Compound  Symmetry  Method  Modulus of rigidity (G) [GPa]  Tensile modulus [GPa]
CaEuN2  C2/m  r2SCAN+rVV10  45  108
La5IrPb2  Pbam  r2SCAN+rVV10  23  60
trigonal CGa3N3Si  P3m1  r²SCAN  132  325
CaLa2WO7  P21/c  r2SCAN+rVV10  51  131
orthorhombic Co7Ni3  Amm2  r²SCAN  104  269
AgGa5Se4S4  P-42m  r²SCAN  20  53
tetragonal O6TiZr2  P42/mnm  r²SCAN  104  270
Ca3MgTe4  R-3m  r²SCAN  26  65
tetragonal thorium orthogermanate  I41/a  r2SCAN+rVV10  72  193
orthorhombic CaO2Ra  Pnma  r²SCAN  37  95
tetragonal CuFeO3SSr2  P4/nmm  r²SCAN  55  141
HgSnAs2  I-42d  r2SCAN+rVV10  25  66
tetragonal As4BeSn2Zn  I-4  r2SCAN+rVV10  41  102
orthorhombic InLa3Te2  Immm  r2SCAN+rVV10  27  70
tetragonal CaLaN4  P4/mmm  r2SCAN+rVV10  40  107
orthorhombic Fe5Ni3  Cmmm  r²SCAN  77  202
In2MoO6  P321  r2SCAN+rVV10  60  161
orthorhombic LaRuSn2  Cmcm  r²SCAN  37  99
monoclinic Cu2GeHgSe3Te  Cm  r2SCAN+rVV10  23  62
orthorhombic Lu2O6U  Immm  r²SCAN  79  210
tetragonal ordered Zr2Sn0.125Si0.875  I422  r²SCAN  92  222
PbLa3Te2  Immm  r²SCAN  29  74
CuMgP2O7  P-1  r2SCAN+U+rVV10  46  114
tetragonal nickel monotelluride  P42/m  r2SCAN+rVV10  12  35